At the PBEsol level, an atomically thin sheet of ordered MoS$_{0.25}$Se$_{0.25}$Te$_{1.5}$ (biaxial strain ε$_∥$ = -1.5%) (remark: doubtful) shows a work function Φ of 4.70 eV.

At the PBEsol level, a sheet of Hf2VSe6 (+2.4% biaxial strain in its plane) shows a work function Φ of 5.55 eV.

According to PBEsol, an atomically thin sheet of WPt$_2$S$_6$ (tungsten platinum sulfide) has a work function Φ of 5.01 eV.

At the MS2 level, an atomically thin sheet of MoTaSeTe$_3$ (remark: doubtful) shows a work function Φ of 5.11 eV.